Calculated properties

Formula	Symmetry	Case	Theory	Result
kesterite Cu2S4SnZn	-	+3.6% biaxial strain in the (001) plane	DFT-HSE06	calculated band gap E_g 1.3 eV
ordered Sr0.5Ca0.5S3	P-4	-	DFT-PBEsol	formation energy from the elements -1.1 eV per atom
AgSSeY	P3m1	-	SevenNet-0 (machine-learned potential)	formation energy from the elements -1.3 eV per atom
Pt3Zn intermetallic	Cmmm	-	r²SCAN-L	formation energy from the elements -0.3 eV per atom